DFT results

HSE06 hybrid DFT run on tetragonal Ta2VW3 [No. 123], neutral tungsten vacancy (14-fold site), 24-atom cell, from the pure elements (remark: doubtful: it includes the strain energy of another functional's geometry) finished: defect formation energy = 3.87 eV
HSE06 hybrid DFT run on cubic SnGe4SiN8 [No. 216], neutral nitrogen vacancy (next to 3 Ge and 1 Sn), 28-atom cell finished: calculated widest gap near the Fermi level = 2.144 eV, calculated gap between filled and empty levels = 0.000 eV
r2SCAN meta-GGA run on trigonal SrRhO6I [No. 149], (11-20) facet, 5.2 Å film finished: electron affinity = 4.68 eV
DFT-LDA run on rhombohedral SrPtAl2 [No. 166], (11-20) facet, 10.8 Å film (remark: doubtful: it includes the strain energy of another functional's geometry) finished: surface energy = 1.31 J/m2
GGA-PBEsol run on cubic Co8Ga7Ni [No. 227], far pair finished: density of states within about 0.4 eV of the Fermi level = 0.681 states/eV per atom, spin polarisation near the Fermi level = -1.60 %, net spin moment of the cell = 1.687 μB, largest spin moment on one atom = 0.266 μB
AM05 run on orthorhombic CaYNi4Si4 [No. 65], gold substitutional on nickel, 1 in 12 finished: density of states within about 0.4 eV of the Fermi level = 0.611 states/eV per atom
PET-OMat-S (machine-learned potential) run on FePd2Cu [I4/mmm], (100) surface, 5.8 Å film finished: surface energy = 1.68 J/m2
vdW-DF-cx run on rhombohedral ScZr2Rh4Zn [No. 166] (remark: doubtful: it includes the strain energy of another functional's geometry) finished: energy of formation = -0.86 eV/atom
SevenNet-0 (machine-learned potential) run on rhombohedral NaAlSnPbO6 [No. 146] finished: elastic constant C44 = 54.44 GPa, highest zone-centre vibration of the computed cell = 610.2 cm⁻¹, energy of mixing from NaAlPb2O6 and NaAlSn2O6 in the R3 structure = 6.114 meV/atom, Poisson's ratio (Hill average) = 0.284, longitudinal speed of sound in a polycrystal = 5.378 km/s, transverse speed of sound in a polycrystal = 2.952 km/s
GGA-PBEsol run on PtNi2, (010) film, about 11 Å thick, with Pd for the outermost Ni finished: mean distance to the nearest neighbour = 2.533 Å, height between the outermost atoms = 9.365 Å, distance from a replaced site to the nearest atom of the rest of the film = 2.575 Å
HISS run on Ba2RhPdGa [P4/nmm] finished: density of states within about 0.4 eV of the Fermi level = 0.338 states/eV per atom
HSE06 hybrid DFT run on rhombohedral CdZnIn4O8 [No. 160], neutral indium vacancy (4-fold site), 28-atom cell, from the pure elements (remark: doubtful: it includes the strain energy of another functional's geometry) finished: defect formation energy = 8.77 eV
r2SCAN+rVV10 run on Ti7TaC4 [R3m], Zr substituting for Ta, 1 in 4 finished: density of states within about 0.4 eV of the Fermi level = 0.514 states/eV per atom
r2SCAN meta-GGA run on tetragonal LuCu2O4 [No. 88] finished: net moment = 0.14 μB/atom
r2SCAN meta-GGA run on cubic cadmium polonide (CdPo) [No. 216], neutral native cadmium interstitial, 32-atom cell finished: calculated gap between filled and empty levels = 0.131 eV
HSE06 hybrid DFT run on NbRh2Al [P4/mmm], (110) surface, 4.1 Å film finished: calculated band gap = 0.00 eV
mBEEF run on monoclinic iron(II) diphosphate (Fe2P2O7) [No. 12] finished: largest spin moment on one atom = 3.704 μB
MACE-MPA-0 (machine-learned potential) run on orthorhombic Ru2PtCuAl2 [No. 65], (0 1 0) facet, 12.6 Å film finished: surface energy = 2.26 J/m2
r2SCAN meta-GGA run on tetragonal Zn3Al [No. 123], (1 1 0) facet, 7.8 Å film finished: density of states within about 0.2 eV of the Fermi level = 0.379 states/eV per atom
MS0 run on orthorhombic BaMgAg [No. 62] finished: density of states within about 0.4 eV of the Fermi level = 0.683 states/eV per atom
r2SCAN meta-GGA run on monoclinic Ta2NbW2Mo4 [No. 12], (1 0 0) facet, 12.8 Å film finished: mean distance to the nearest neighbour = 2.687 Å, distance between the film's outermost nuclei = 11.82 Å, shortest distance between two atoms = 2.541 Å
GGA-PBEsol run on hexagonal Sc3O [No. 182] finished: lowest optical phonon at the zone centre (negative if imaginary) = 149.1 cm⁻¹
HSE06 hybrid DFT run on NaH4AsO5 [P21/m], Si substituting for As, 1 in 4 finished: lattice constant a = 5.765 Å, lattice constant b = 7.118 Å, lattice constant c = 5.780 Å, mean distance from the doped site to its 4 nearest neighbours = 1.630 Å, change in volume per atom = 1.059 %
optB86b-vdW run on monoclinic SnGeBi2Se5 [No. 8], (0 1 0) facet, 5.8 Å film finished: calculated band gap = 1.28 eV
r2SCAN meta-GGA run on cubic spinel MgV2O4, chromium substitutional on magnesium, 1 in 4 (remark: not the ground state; doubtful: the cells may differ in a second way, such as a distortion that only some of them made, so their differences needn't come from the stated change) finished: substitution energy = 2.64 eV
r2SCAN meta-GGA run on tetragonal Cs2ZnSnTe4 [No. 121], (1 0 0) facet, 4.5 Å film finished: electron affinity = 3.49 eV
HSE12s run on Ni5GaSe8 [I-4m2], N substituting for Se (next to 1 Ga and 3 Ni), 1 in 16 finished: density of states within about 0.4 eV of the Fermi level = 0.323 states/eV per atom
TM run on ScBi2SbTe6 [Pm], Se substituting for Te (site 1 of 6), 1 in 24 (remark: doubtful: it includes the strain energy of another functional's geometry) finished: substitution energy = -0.44 eV
r2SCAN+SOC run on monoclinic Hf2Nb2C3 [No. 12], (0 0 1) facet, 5.3 Å film (remark: doubtful: it includes the strain energy of another functional's geometry) finished: surface energy = 2.46 J/m2
r2SCAN meta-GGA run on cubic ScAuCuGa [No. 216], (1 1 0) facet, 11.2 Å film finished: work function = 4.06 eV
PET-OMat-S (machine-learned potential) run on tetragonal GaGe2Bi [No. 122] (remark: without LO-TO splitting) finished: top optical phonon = 246 cm-1
HSE06 hybrid DFT run on gold (Au), germanium on a lattice site, 1 in 27 (remark: doubtful) finished: density of states within about 0.4 eV of the Fermi level = 0.219 states/eV per atom